First-principles data

1. hafnium silicon telluride in P4/nmm, #129: r²SCAN+rVV10 density of states at the Fermi energy 0.21 per eV per atom
2. Ti₃NbAu₂C₂ (titanium niobium gold carbide) in P3m1, #156: r²SCAN density of states at the Fermi energy 0.71 per eV per atom
3. V₄NiAuC₂ (vanadium nickel gold carbide) in P-6m2, #187: r²SCAN density of states at the Fermi energy 0.61 per eV per atom
4. Fe-Cu-Zn compound Fe₂CuZn in Cmm2, #35: r²SCAN density of states at the Fermi energy 0.39 per eV per atom
5. Pd-Cu-Zn compound PdCu₇Zn₄ in P-1, #2: r²SCAN density of states at the Fermi energy 0.27 per eV per atom
6. Y-Zn-Ga compound YZn₂Ga in P6₃/mmc, #194: r²SCAN density of states at the Fermi energy 0.15 per eV per atom
7. La₂MnIr₃Sb₄ (lanthanum manganese iridium antimonide) in P-4m2, #115: r²SCAN density of states at the Fermi energy 0.42 per eV per atom
8. Mn-Co-Ir-Sn compound MnCoIrSn in F-43m, #216: r²SCAN density of states at the Fermi energy 0.29 per eV per atom
9. Sc-Rh-Ga compound ScRhGa in Pnma, #62: r²SCAN density of states at the Fermi energy 0.65 per eV per atom
10. Ba₄LaSe₅ (barium lanthanum selenide) in I4/mmm, #139: r²SCAN+rVV10 density of states at the Fermi energy 0.24 per eV per atom
11. AuTeSe₄ in C2/m, #12: r²SCAN+rVV10 density of states at the Fermi energy 0.41 per eV per atom
12. Pt-Au-Al compound PtAuAl₄ in P4/mmm, #123: r²SCAN density of states at the Fermi energy 0.34 per eV per atom